When CF3COOH adsorbed on amorphous SiO2 (OSiMe3: 2.1 nm⁻², OH: 2.1 nm⁻²) (intact molecule, surface coverage 0.69 nm^-2) is calculated with r2SCAN+rVV10 (remark: one small patch, and a learned potential made the glass; the surface is metastable, as it has a lower form; at best metastable, as a reacted form is lower in r2SCAN+rVV10), the shortest H-bond length, O-H···O, measured from the adsorbate's H to the acceptor O is 1.77 Å, the largest C-O bond length change upon adsorption is -0.023 Å, the largest O-H bond length change upon adsorption is 0.021 Å and the largest C-F bond length change upon adsorption is 0.020 Å.

We ran r2SCAN+rVV10 on NH3 adsorbed on silicon (100)-(2×1) with one NH2 and one H on every dimer, the NH2 groups lined up on the same side of the row (intact molecule, surface coverage 0.85 nm^-2) and found that its shortest N-H···N hydrogen bond length, from surface H to acceptor N is 2.04 Å and its largest N-H bond length change upon adsorption is 0.008 Å.